First-principles data

r²SCAN gives chromium monoselenide [P4$_{2}$/mmc, #131] an E$_{f}$ of -0.58 eV/atom. r2SCAN+U predicts that IrFe$_{2}$MnO$_{6}$ [I2$_{1}$2$_{1}$2$_{1}$, #24] has an E$_{f}$ of -1.53 eV/atom. r²SCAN gives VMg$_{5}$O$_{6}$ [P4/mmm, #123] an E$_{f}$ of -2.84 eV/atom. r2SCAN+rVV10 predicts that PdCd$_{5}$Cs$_{4}$S$_{8}$ [C2, #5] has an E$_{f}$ of -0.93 eV/atom. r²SCAN gives WZn$_{2}$O$_{5}$ [C2/m, #12] (nonmagnetic calculation) an E$_{f}$ of -1.94 eV/atom. r²SCAN predicts that CoBi$_{2}$O$_{4}$ [Fddd, #70] has an E$_{f}$ of -1.11 eV/atom. r²SCAN predicts that RuAg$_{4}$O$_{5}$ [P-1, #2] has an E$_{f}$ of -0.45 eV/atom. r²SCAN predicts that strontium scandate [Cmcm, #63] (nonmagnetic calculation) has an E$_{f}$ of -3.62 eV/atom. r²SCAN predicts that KBa7Ni8O24 [P-6m2] has an E$_{f}$ of -1.84 eV/atom. GGA-PBEsol gives Co8Ge [I4/mmm] an E$_{f}$ of -0.05 eV/atom. r²SCAN predicts that Bi$_{2}$IrO$_{6}$ [No. 148] has an E$_{f}$ of -0.94 eV/atom. r²SCAN gives Bi2SiO5 [Cmc21] an E$_{f}$ of -1.99 eV/atom. r2SCANh gives Nb$_{7}$O$_{8}$ [Cmmm, #65] an E$_{f}$ of -2.35 eV/atom. r2SCAN+U+rVV10 gives NiSb$_{3}$O$_{6}$ [Cmmm, #65] an E$_{f}$ of -1.24 eV/atom. r²SCAN gives WSi$_{3}$ [Pmma, #51] an E$_{f}$ of -0.13 eV/atom. r²SCAN gives Zn$_{4}$SiN$_{4}$ [Cmcm, #63] an E$_{f}$ of -0.34 eV/atom.